- VAg3 intermetallic (No. 221): DFT-LDA density of states within about 0.2 eV of the Fermi energy 0.723 states/eV per atom, average Fermi velocity 3.497 10⁵ m/s, spin polarization P close to the Fermi level 24.59 %, max. atomic spin moment ms 2.387 μB